Computed values

When a Ru atom occupying a Hf lattice site in baddeleyite-type HfO$_{2}$ (charge +2, spin 1, about C1 symmetry, nucleus: Ru with 7 O at 1.85 to 2.13 Å, part of the defect and with the most spin) is calculated with hybrid DFT (HSE06) (remark: transition-metal guests' couplings missed their lab check; the orbital term is left out, and may be large), the A$_{iso}$(¹⁰¹Ru) is 65.2 MHz and the dipolar hyperfine coupling T of ruthenium-101 (A∥ = a$_{iso}$ + 2T) is -9.03 MHz.